{"compound": "(0001) surface of β-Si₃N₄ with 6.0 OH and 6.0 NH groups per square nanometre", "system": "reaction N-H* + Hf(NMe2)4 → N-Hf(NMe2)3* + HNMe2 (Hf(NMe2)4 = tetrakis(dimethylamido)hafnium) at a full inhibitor layer of (dimethylamino)trimethylsilane (bound by SiMe3(NMe2) + H* → SiC3H9* + C2H7N; 2.0 per nm²), 1.50 nm² supercell, gas pressure 10 Pa", "method": "transition-state theory on rev-vdW-DF2//r²SCAN+rVV10", "remark": "not checked against measurements; from a constrained structure, not a true saddle; the final products' energy is unknown; the slab has a lower form; with estimated vibrations", "log10 of the net rate per site in s⁻¹, ignoring competing reactions (150 °C)": -70.5, "log10 of the net rate per site in s⁻¹, ignoring competing reactions (250 °C)": -57.6, "log10 of the net rate per site in s⁻¹, ignoring competing reactions (350 °C)": -48.8}
{"compound": "α-cristobalite SiO2(101) with 4.9 Cl per nm²", "system": "reaction Mo(CO)6 → Mo(CO)5* + CO, 1.63 nm² cell, gas at 10 Pa", "method": "transition-state theory on HSE06-D3(BJ)//r²SCAN+rVV10", "remark": "r2SCAN+rVV10 missed its lab check on sticking probabilities", "log10 of the net rate per site in s⁻¹, ignoring competing reactions (150 °C)": -11.1, "log10 of the net rate per site in s⁻¹, ignoring competing reactions (250 °C)": -8.8, "log10 of the net rate per site in s⁻¹, ignoring competing reactions (350 °C)": -7.2, "log10 of the net rate per site in s⁻¹, ignoring competing reactions (450 °C)": -6.0}